Computed values

Task: estimate the DFT-PBEsol result for Fe$_{3}$Ni$_{4}$Al in I4/mmm.
Answer: self-consistent anisotropy field in PBEsol -0.296 T, self-consistent magnetic hardness κ in PBEsol 0.00, self-consistent bound on the energy product in PBEsol 0 kJ/m³ and magnetisation μ0M in PBEsol 1.22 T